Simulation summary

r²SCAN run on Ge2Sb2S2Te3 in Cm, at 2 gigapascals finished: longest distance from Sb to its first shell of neighbours = 3.170 Å, change in volume = -7.755 %